{"compound": "CuSeO4", "space_group": "C2221", "method": "r2SCAN+U", "E_above_hull [meV atom⁻¹]": 56, "volumetric mass density [g/cm^3]": 4.08}
{"compound": "In2Pt2Y", "space_group": "P4/nmm", "method": "r2SCAN", "L* value": 76, "CIELAB a*": 5, "colour coordinate b*": 9, "chroma in the CIE L*a*b* colour space": 10}